Simulation summary

Q: What does r²SCAN give for Pb5Se4Te [No. 160]?
A: The CBM effective mass is 0.63 m_e.

Task: estimate the PBEsol result for Li2SnPbBr6 [Pm].
Answer: CBM effective mass 0.52 m_e

Q: What does rVV10 give for Te3Se5O18 [R3] (remark: doubtful)?
A: The CBM effective mass is 7.95 m_e.

Q: What does mTASK give for SnSi7C8 [R3m]?
A: The CBM effective mass is 0.46 m_e.

Task: estimate the HSE06 result for LiInS2 [No. 140].
Answer: CBM effective mass 0.27 m_e

Task: estimate the LDA result for YSi2NbO8 [No. 119] (remark: doubtful).
Answer: CBM effective mass 2.02 m_e

Task: estimate the r²SCAN result for Sc4SiO8 [No. 12].
Answer: CBM effective mass 2.54 m_e

Task: estimate the rVV10 result for HgAlSF [P3m1].
Answer: CBM effective mass 0.32 m_e

Task: estimate the r²SCAN result for LuAgOS [Cmme].
Answer: CBM effective mass 0.91 m_e

Q: What does mTASK give for LiLuS2 [I41/amd]?
A: The CBM effective mass is 0.37 m_e.

Q: What does MS0 give for K2CdThTe4 [No. 10]?
A: The CBM effective mass is 0.57 m_e.

Q: What does LDA give for Rb4KH5 [No. 166] (remark: doubtful)?
A: The CBM effective mass is 0.41 m_e.

Task: estimate the PBEsol result for Ba2H2Br3Cl [No. 6] (remark: doubtful).
Answer: CBM effective mass 0.53 m_e

Task: estimate the PBEsol result for SnTiO3 [P21/m].
Answer: CBM effective mass 3.53 m_e

Task: estimate the MS-B86bl result for Pb2AlNbO6 [No. 225].
Answer: CBM effective mass 0.58 m_e

Task: estimate the vdW-DF3-opt1 result for KHgBiF6 [No. 174] (remark: doubtful).
Answer: CBM effective mass 2.47 m_e